{"compound": "amorphous HfO2 with 6.7 F per nm²", "system": "reaction MoO2Cl2 → MoO2Cl* + Cl* (with one of the surface's O pulled off it and onto the Mo in the product's settled form), 1.19 nm² cell", "method": "rev-vdW-DF2//r2SCAN+rVV10", "remark": "not checked against measurements; one patch of a glass that a learned potential made; the slab has a lower form", "reaction energy to the adsorbed products relative to the separated reactants (annealed surface) [eV]": -1.56}
{"compound": "bare Cu(111)", "system": "(1-ethyl-1,4-cyclohexadiene)(ethylbenzene)ruthenium adsorbed on a full inhibitor layer of pyridine (bound by pyridine → C5H4N* + ½ H2; 4.7 per nm²), less one molecule per cell,, 1.48 nm² cell", "method": "rev-vdW-DF2//r2SCAN+rVV10", "remark": "not checked against measurements", "molecular adsorption energy (negative if bound) [eV]": -0.80}
{"compound": "methylated amorphous SiO2 (a model of SiOCH), with 2.8 Si-CH3 and 1.4 OH per nm²", "system": "reaction O-[C3H9Si]* + Ni(dmap)2 → O-Ni(dmap)* + [C3H9Si]dmap (Ni(dmap)2 = bis(1-dimethylamino-2-propoxo)nickel) at a full inhibitor layer of (dimethylamino)trimethylsilane (bound by SiMe3(NMe2) + H* → SiC3H9* + C2H7N; 0.7 per nm²), 1.45 nm² cell", "method": "r2SCAN+rVV10", "remark": "not checked against measurements; an unconfirmed saddle; one patch of a glass that a learned potential made; the slab may have a lower form", "E_TS − E(separated reactants) [eV]": 1.35, "ΔE‡ (from the adsorbed state) [eV]": 2.24}
{"compound": "clean TiN (100) facet", "system": "reaction TiBr4 → TiBr3* + Br*, 1.16 nm² cell, gas at 10 Pa", "method": "transition-state theory on rev-vdW-DF2//r2SCAN+rVV10", "remark": "this method missed its lab check on sticking probabilities; its electronic state is in doubt; the product can fall back, so it assumes a further step that takes 1 s", "log10 of the net rate per site in s⁻¹ at 150 °C, ignoring competing reactions": -9.7, "log10 of the net rate per site in s⁻¹ at 250 °C, ignoring competing reactions": -7.6, "log10 of the net rate per site in s⁻¹ at 350 °C, ignoring competing reactions": -6.2, "log10 of the net rate per site in s⁻¹ at 450 °C, ignoring competing reactions": -5.2}